BaAu2Ga2 (I4/mmm), Ag substituting for Au, 1 in 10 | HSE06 | electronic density of states near the Fermi level (within about 0.4 eV) 0.453 states/eV per atom
CuB2SnO6 (P-1), neutral vacancy on the oxygen sublattice (site 2 of 3), 30-atom cell | vdW-DF-cx | net μ_spin per cell 1 μ_B | highest spin magnetic moment among all atomic sites 0.415 μ_B
TaSn2S3Te3 (Cm) | rev-vdW-DF2 | calculated band gap Eg 0.0 eV
MoYO3 (Pnma), (001) slab, 10.4 Å film | PBEsol (remark: not the ground state; doubtful) | surface energy 1.4 J/m^2
MnAu2Ag (I-4m2), (100) surface, 4.0 Å film | PBEsol+SOC (remark: doubtful: it includes the strain energy of another functional's geometry) | surface energy 1.4 J/m^2
Al5Sb3Te3 (Pmm2), neutral vacancy on the antimony sublattice (site 2 of 2), 44-atom cell | PBEsol+D3(BJ) | net μ_spin per cell 0.999 μ_B | highest spin magnetic moment among all atomic sites 0.106 μ_B
Ti2Zr2GeSi (P4mm) | HSEsol | electronic density of states near the Fermi level (within about 0.4 eV) 0.630 states/eV per atom
Pt2PdSb2 (R-3m), (10-11) slab, 10.3 Å film | HSE06 | work function 4.8 eV
SnWS4 (P-3m1), neutral antisite sulfur on the tungsten sublattice, 48-atom cell, from the pure elements | PET-OMat-S+D3(BJ) (machine-learned potential) | formation energy 5.1 eV
Al4CuMo (I4/mmm), neutral vacancy on the copper sublattice, 24-atom cell, from the pure elements | AM05 (remark: doubtful: it includes the strain energy of another functional's geometry) | formation energy 1.3 eV
Pd2PtFe3 (Pmmm), (110) slab, 6.5 Å film | PBEsol | mean nearest-neighbor separation 2.585 Å | film thickness measured between the outermost atomic centers 4.324 Å | shortest interatomic distance 2.569 Å
BaMg2SbBi (P3m1) | r²SCAN | lattice parameter a 4.837 Å | cell parameter along the c axis 8.247 Å